First-principles data

With Stillinger-Weber (force field), we obtain for ZnHg2Cd3Se6 (#156) (keeping the Cd3Hg2ZnS6 lattice) an elastic constant C44 of 26.59 GPa, a Poisson's ratio (Hill average) of 0.338, a longitudinal speed of sound in a polycrystal of 3.971 km/s, a transverse speed of sound in a polycrystal of 1.967 km/s and an elastic Debye temperature of 227.9 K.